According to r²SCAN+rVV10, La-substituted wurtzite Al₀.₆₇Sc₀.₃₃N (8.33% cation-site substitution) ((0001) film at -2% biaxial strain, one quasi-random Al28Sc16La4N48 cell) (remark: the same calculation in HSE06 missed its lab check) has a calculated band gap (counting any defect levels) of 3.0 eV.
At the HSE06 on r²SCAN+rVV10 geometries level, 12.5 cat.% Mo-doped tetragonal HfO₂ (P42/nmc) with compensating vacancies on 6.25% of cation sites (stress-free, one quasi-random Hf26Mo4O64 cell) (remark: not checked against measurements; the tetragonal cell is distorted, and is tetragonal only on average) shows a calculated band gap (counting any defect levels) of 3.4 eV.
According to HSE06 on r²SCAN+rVV10 geometries, yttrium- and germanium-doped Pca2_1 ZrO₂ with the two dopants on 6.25% and 3.12% of the cation sites respectively and 1.56% of the O sites vacant for charge compensation (stress-free, one quasi-random Zr29Y2GeO63 cell, uniform polarization reversal with the polar and spacer layers swapping roles) has a calculated band gap (at the transition state) of 5.2 eV.
According to HSE06 on r²SCAN+rVV10 geometries, wurtzite MgO with 2 Be for Mg in 16 formula units (one quasi-random cell, stress-free, space group P2/m) (remark: not checked against measurements; the wurtzite cell's phonons weren't tested) has a calculated band gap of 5.0 eV.
At the r²SCAN+rVV10 level, w-Al₀.₇₅Sc₀.₂₅N with 6.25% Zr and 2.08% compensating vacancies on the cation sublattice ((0001) film at -1% biaxial strain, one quasi-random Al32Sc12Zr3N48 cell) (remark: the same calculation in HSE06 missed its lab check) shows a calculated band gap (counting any defect levels) of 2.8 eV.
According to HSE06 on r²SCAN+rVV10 geometries, a bilayer of α-In2Se3-type In2S3 (fourfold side down) on α-In2Se3-type In2S3 (fourfold side up) in AcBbA BaAcB stacking (sites lettered from the bottom, anions in capitals) (remark: not checked against measurements; a layer's own planes slip at some shifts, so it may keep its form only by symmetry) has a calculated band gap of 1.9 eV.
At the HSE06 on r²SCAN+rVV10 geometries level, the anatase polymorph of TiO₂ ((001) film at -1% biaxial strain, space group I41/amd) (remark: not checked against measurements) shows a calculated band gap of 3.8 eV.
According to GGA-PBEsol, tetragonal (P42/nmc) Hf0.5Zr0.5O2 with Zn on 3.12% of the cation sites and compensating vacancies on 1.56% of the O sites (clamped to the polar phase's (111) plane at -2% biaxial strain, in its own lowest orientation, one quasi-random Zr16Hf15ZnO63 cell) (remark: not checked against measurements; the tetragonal cell is distorted, and is tetragonal only on average) has a calculated band gap (counting any defect levels) of 3.9 eV.